Formula, Case, Method, Remark, +4/+3 trap level above the valence band edge of amorphous InGaZnO₄ [eV]
C substituting for O near the a-SiO₂/a-InGaZnO₄ interface, 1.2 Å into the amorphous SiO2 from interface 1, HISS, one site in one model; one charge is only metastable; a nearby site is lower; a lower state of another sort isn't counted; includes a wider rearrangement of the stack; an unsure charge correction; the same calculation in HSE06 missed its lab check, 4.74